HISS gives the (010) facet of CdHgSeTe in #26 (film 7.7 angstroms in thickness) a calculated energy gap of 1.8 eV. optB88-vdW gives Cl substituting for O in Ca4PtBiO in I4mm (1 in 5) a density of electronic states g(E) within roughly 0.4 eV on either side of the Fermi level of 0.337 states/eV per atom. vdW-DF-C09 predicts that a neutral Co vacancy (site 2 of 3) in Fe5Co3B8 in Pm (32-atom cell, from the pure elements) (remark: doubtful: it includes the strain energy of another functional's geometry) has a formation enthalpy of 2.1 eV. HSE gives AlMoV6 in #200 a density of electronic states g(E) within roughly 0.4 eV on either side of the Fermi level of 0.701 states/eV per atom. BLYP predicts that the (100) facet of CoLaN3 in #2 (film 12.1 angstroms in thickness) (remark: doubtful: it includes the strain energy of another functional's geometry) has a surface energy of 0.5 J/m2. SevenNet-l3i5+D3(BJ) (machine-learned potential) gives Gd7I12Ru in #148 a bulk modulus B of 22 GPa. GGA-PBEsol predicts that substitutional indium on the zinc site in Ba3Pd4Zn4 in #121 (sublattice concentration 1/12) has a density of electronic states g(E) within roughly 0.4 eV on either side of the Fermi level of 0.543 states/eV per atom. HSEsol+SOC predicts that the (100) facet of HfOTi2 in #65 (film 9.2 angstroms in thickness) has a calculated energy gap of 0.0 eV.